Calculated properties

Q: What does PBEsol at r2SCAN's lattice give for the complex formed by an oxygen-on-nitrogen antisite and a nitrogen-on-oxygen antisite in sinoite (Si₂N₂O) (charge 0, C1 symmetry)?
A: The ⟨d(N–Si)⟩ over 2 Si neighbors of the defect N is 1.620 angstrom and the ⟨d(O–Si)⟩ over 2 Si neighbors of the defect O is 1.740 angstrom.

Task: estimate the r²SCAN result for the complex formed by nitrogen in an interstitial position and a substitutional antimony impurity in diamond cubic Si (charge +2, Cs symmetry).
Answer: average distance between the defect N and its 2 neighbouring Si atoms in a supercell of 64 lattice sites sampled at a single k-point 1.721 angstrom and net μ_spin 0 μB

Q: What does RPBE at r2SCAN's lattice give for nitrogen substituting for oxygen in alpha-quartz SiO₂ (space group P3₂21, #154) (charge 0, C1 symmetry)?
A: The ⟨d(N–Si)⟩ over 2 Si neighbors of the defect N is 1.713 angstrom.

Q: What does RPBE at r2SCAN's lattice give for the complex formed by nitrogen in an interstitial position and chlorine substituting for carbon in 4H-SiC (4H polytype, charge 0, Cs symmetry)?
A: The ⟨d(N–Si)⟩ over 2 Si neighbors of the defect N is 1.706 angstrom.